Simulation summary

bare W(110), F atom (in F4W; bonded to W) of the adsorbed product of the step WF5* → WF4* + F* (earlier: WF6 dissociates at its bond to F), coverage 0.88 per nm²
functional: r2SCAN on r2SCAN+rVV10 geometries
remark: the product may have lower forms
Bader charge on F in the ground state: -0.62 e
Bader atomic charge q(F) in the core-hole final state, hole charge counted: 0.01 e
Bader electrons gained by the adsorbate upon core-hole creation (overestimates the charge transfer): 0.79

silicon (100) surface in the 2×1 reconstruction with one fluorine atom bonded to each dimer atom, surface F atom (bonded to Si, and to Al of the adsorbate; 0.1 Å above the adsorbate-free surface's top heavy atom) beside intact adsorbed AlMe2Cl, surface coverage 0.85 nm⁻²
functional: r2SCAN on r2SCAN+rVV10 geometries
remark: at best metastable, as a reacted form is lower
Bader charge on F in the ground state: -0.91 e
Bader atomic charge q(F) in the core-hole final state, hole charge counted: -0.12 e

beta-Ga$_2$O$_3$ (C2/m), complex formed by F substituting for O and Li substituting for Ga ($\mathrm{F_{O}}$–$\mathrm{Li_{Ga}}$), charge -1, on the O site with 3 Ga at 1.84 to 1.94 Å and the Ga site with 4 O at 1.84 to 1.87 Å, atom: F with 1 Li at 1.98 Å, 2 Ga at 2.01 Å and 1 O at 2.56 Å, part of the defect
functional: r2SCAN
ground-state Bader charge of F: -0.79 e

cubic Sc2O3 (Ia-3), Al on Sc's site next to F on O's site, charge -1, on the Sc site with 6 O at 2.12 Å, atom: F with 1 Al at 1.94 Å, 3 Sc at 2.19 to 2.32 Å and 1 O at 2.49 Å, part of the defect
functional: r2SCAN
ground-state Bader charge of F: -0.89 e

bare In0.5Ga0.5As(110), F atom (bonded to C; one of 6 alike) of intact adsorbed hexafluoroacetylacetone (enol), coverage 0.69 per nm²
functional: r2SCAN on r2SCAN+rVV10 geometries
remark: the alloy is an ordered stand-in
Bader charge on F in the ground state: -0.67 e
Bader atomic charge q(F) in the core-hole final state, hole charge counted: 0.06 e
Bader electrons gained by the adsorbate upon core-hole creation (overestimates the charge transfer): 0.20
peak-to-peak variation of the initial-state fluorine 1s shift among like atoms: 0.36 eV

F-terminated amorphous HfO$_2$ (6.7 F nm⁻²), surface F atom (bonded to 2 Hf; 1.6 Å below the adsorbate-free surface's top heavy atom) beside reacted F2 (split into 2 × F (on Hf)), surface coverage 0.84 nm⁻²
functional: r2SCAN on r2SCAN+rVV10 geometries
remark: one small patch, and a learned potential made the glass; the surface is metastable, as it has a lower form; other products may be lower
Bader charge on F in the ground state: -0.74 e
Bader atomic charge q(F) in the core-hole final state, hole charge counted: 0.00 e

AlN(0001) with a 3:4 ratio of adsorbed F to top-layer Al, surface F atom (bonded to Al; level with the adsorbate-free surface's top heavy atom; one of 3 alike) beside intact adsorbed EtOH, surface coverage 1.00 nm⁻²
functional: r2SCAN on r2SCAN+rVV10 geometries
remark: the slab has an unscreened polarization field; a bond of the surface opens
Bader charge on F in the ground state: -0.86 e
Bader atomic charge q(F) in the core-hole final state, hole charge counted: -0.01 e
peak-to-peak variation of the initial-state fluorine 1s shift among like atoms: 0.20 eV

bare Co(0001), F atom (in F5W; bonded to W, and to Co of the surface; F-W 1.95 Å, F-surface Co 2.14 Å; one of 2 alike) of the adsorbed product of the step WF6 → WF5* + F*, coverage 1.19 per nm²
functional: r2SCAN on r2SCAN+rVV10 geometries
remark: the product may have lower forms
Bader charge on F in the ground state: -0.66 e
Bader atomic charge q(F) in the core-hole final state, hole charge counted: -0.02 e
Bader electrons gained by the adsorbate upon core-hole creation (overestimates the charge transfer): 0.68

NNb (P-6m2), interstitial F ($\mathrm{F_{i}}$) diffusion, top of the minimum-energy path for diffusion along [001], 3 N and 6 Nb in the coordination shell of F
functional: r2SCAN
QTAIM atomic charge q(F): -0.84 e
F Bader volume: 6.8 Å3